First-principles data

At the r2SCAN+rVV10 level, a free-standing (100) film of 6 cation layers cut from polar orthorhombic (Pca21) ZrO2 (polar axis c, with 2 × (O added as a peroxide) on each face per 26 Å² cell) (remark: not checked against measurements) shows an interlayer spacing between cation layers 1 and 2 (numbered from the surface, averaged over both faces) of 2.642 angstrom, an interlayer spacing between cation layers 2 and 3 (numbered from the surface, averaged over both faces) of 2.654 angstrom and an interlayer spacing between cation layers 3 and 4 (numbered from the surface, averaged over both faces) of 2.650 angstrom.
According to r2SCAN+rVV10, a free-standing (001) slab of polar orthorhombic (Pca21) HfO₂ with 12 cation layers (polar axis c, 1×2 cell, with 1 × (O²⁻ added on the positive face and O²⁻ taken off on the negative face) per 52 Å² cell) (remark: not checked against measurements) has an interplanar spacing of cation planes 1 and 2, indexed from the surface the polarization points toward of 2.551 angstrom, an interplanar spacing of cation planes 2 and 3, indexed from the surface the polarization points toward of 2.485 angstrom, an interplanar spacing of cation planes 3 and 4, indexed from the surface the polarization points toward of 2.493 angstrom, an interplanar spacing of cation planes 4 and 5, indexed from the surface the polarization points toward of 2.516 angstrom, an interplanar spacing of cation planes 5 and 6, indexed from the surface the polarization points toward of 2.516 angstrom and an interplanar spacing of cation planes 6 and 7, indexed from the surface the polarization points toward of 2.518 angstrom.
At the r2SCAN+rVV10 level, a free-standing (100) film of 6 cation layers cut from monoclinic (P21/c) Hf0.5Zr0.5O2 (Hf and Zr in alternate planes, with 2 HF taken up on each face per 27 Å² cell) (remark: not checked against measurements) shows an interlayer spacing between cation layers 1 and 2 (numbered from the surface, averaged over both faces) of 2.257 angstrom, an interlayer spacing between cation layers 2 and 3 (numbered from the surface, averaged over both faces) of 2.790 angstrom and an interlayer spacing between cation layers 3 and 4 (numbered from the surface, averaged over both faces) of 2.251 angstrom.